DFT results

Q: What does optB88-vdW give for MgCuAl (Imma)?
A: The formation energy is -0.21 eV per atom.

Task: estimate the r2SCAN result for Cu3Ge (Pm-3m).
Answer: volume 12.4 Å³ per atom

Q: What does HSE06 give for W2MoSi (Ama2)?
A: The volume is 14.6 Å³ per atom.

Q: What does PET-MAD-S 1.6 (machine-learned potential) give for HfZrVN3 (P-6m2)?
A: The elastic constant C44 is 150.9 GPa, the Poisson's ratio (Hill average) is 0.228, the longitudinal speed of sound in a polycrystal is 7.312 km/s, the transverse speed of sound in a polycrystal is 4.342 km/s and the elastic Debye temperature is 650.5 K.

Task: estimate the vdW-DF3-opt2 result for ordered ZrTaSe0.75S0.25 (I4mm).
Answer: density of states within about 0.4 eV of the Fermi level 0.540 states/eV per atom

Task: estimate the PET-MAD-S 1.6 (machine-learned potential) result for Nb5Mo (P4/mmm).
Answer: shear modulus (Hill average) 24.35 GPa, Young's modulus (Hill average) 68.40 GPa, elastic constant C11 189.7 GPa, elastic constant C12 85.19 GPa, elastic constant C13 88.28 GPa and elastic constant C33 173.8 GPa

Task: estimate the rVV10 result for Al2HfN2 (R-3m).
Answer: elastic constant C33 298.7 GPa, elastic constant C44 85.46 GPa and Poisson's ratio (Hill average) 0.231

Task: estimate the r2SCAN+D4 result for Bi3InS6 (R3m) (+3% (0001) biaxial strain).
Answer: theoretical smallest direct gap 0.944 eV

Q: What does HSE06 give for LiFeHf2O6 (R3)?
A: The largest spin moment on one atom is 4.193 μB.

Q: What does PBEsol+SOC give for Zn5NiO6 (C2/m)?
A: The magnetic moment is 0.17 μB per atom.

Q: What does LDA give for RbAlBr6 (P1)?
A: The theoretical band gap is 2.10 eV.

Task: estimate the vdW-DF-cx result for Ni2InF8 (C2/m) (constrained to the Pd2InF8 lattice).
Answer: density of states within about 0.4 eV of the Fermi level 0.506 states/eV per atom, spin polarisation near the Fermi level -7.95 % and largest spin moment on one atom 1.239 μB